Computed values

Formula  Space group  System  Functional  Orientation-averaged phonon thermal conductivity at 500 K from r²SCAN Boltzmann transport calculations [W/m·K]  Lattice thermal conductivity along the least conductive direction at 500 K (BTE, r2SCAN) [W/m·K]  κ$_{ph}$ anisotropy ratio (max/min, 500 K, r2SCAN-BTE)  Average relative linewidth ⟨Γ/ω⟩ at 500 K from the r2SCAN phonon Boltzmann equation [%]  off-diagonal share of the lattice thermal conductivity at 500 K from r2SCAN Boltzmann transport [%]
InSiAsO6  P312  temperature: 500  Boltzmann equation in r2SCAN  11.40  9.56  1.29  1.39  3.33